crystal  case  functional  remark  result
Cl⁻ + BFCl⁺ ion-pair channel of gas-phase BFCl2 under electron impact  -  B2GP-PLYP-D3(BJ)//ωB97X-D3(BJ)  not checked against measurements  thermochemical onset at 0 K 9.42 eV
GeCl4(NH3) → GeCl4 + NH3 (gas phase)  -  r²SCAN-D4//ωB97X-D3(BJ)  not checked against measurements  0 K bond dissociation energy 0.17 eV
one Ge atom replacing one Si atom 4.5 Å under the Si-terminated (111) face of CoSi2  -  r²SCAN+rVV10 on rescaled rev-vdW-DF2 geometries  the same calculation in rev-vdW-DF2 missed its lab check on pure metals; the thin clean slab is slightly more stable with its upper planes slid  Ge_Si defect formation energy with chemical potentials from solid Ge and solid Si 0.73 eV; segregation energy ΔE_seg referenced to a like site 6.1 Å beneath the surface (negative values favour this site) 0.00 eV
pristine (101) facet of anatase TiO2  surface O atom (bonded to Ti, and to Mo of the adsorbate; 0.3 Å above the adsorbate-free surface's top heavy atom) beside reacted MoF6 (split into F5Mo (on O and Ti) and F (on Ti)), 0.86 nm⁻² coverage  r²SCAN ΔSCF on r²SCAN+rVV10 geometries  its lab check passed, but had no case like this; other products may be lower; less sure, as electrons probably drifted into a level that the hole pulls down  O 1s XPS binding energy referred to the vacuum level of the surface before adsorption and calibrated to a single measured peak 537.39 eV; ΔBE(O 1s) vs. the substrate peak 1.81 eV; ΔBE_final(O 1s) vs. substrate peak 0.43 eV